DFT results

Crystal  Symmetry  System  Method  Remark  Result
Al6AuBa  P4/mmm  Au_{Al} (q = 0) (5-fold site), 32-atom host supercell  WC  -  N(E) within ~0.4 eV of EF 0.273 states/eV per atom
Al4CuNiRu4  P4/m  -  r2SCAN+rVV10  doubtful: it includes the strain energy of another functional's geometry  formation energy referenced to the P4/m phases of CuAl2Ru2 and NiAl2Ru2 1.187 meV per atom
Fe3MnNi3Pt  Imm2  -  PBEsol  -  N(E) within ~0.2 eV of EF 1.004 states/eV per atom; spin polarisation near the Fermi level 9.73 %; G_VRH 99.18 GPa; Young's modulus (Voigt–Reuss–Hill average) 253.2 GPa; largest on-site spin moment 2.654 μ_B; isotropic Poisson ratio (VRH) 0.276
Mn3Co2  C2/m  (110) surface, 8.8 Å film  PBEsol  doubtful  surface formation energy 3.70 J/m2
Ni5Ti3(110) slab  P4/mmm  4.3-Å-thick slab  r2SCAN+rVV10  -  N(E) within ~0.2 eV of EF 0.933 states/eV per atom
CoFe2Mn3  Cmm2  -  MACE-MPA-0 (machine-learned potential)  -  frequency of the lowest Γ-point optical mode (negative values denote imaginary frequencies) 21.83 cm^-1
Bi2S2Se(010) slab  Immm  8.3-Å-thick slab  N12-SX  -  calculated bandgap 1.36 eV
OTeU  P4/nmm  Cl_{O}, substitution level 1/8  PBEsol  -  a-axis length 3.992 Å; c-axis length 7.467 Å; mean dopant-site bond length (CN = 4) 2.582 Å; volumetric strain based on volume per atom 3.722 %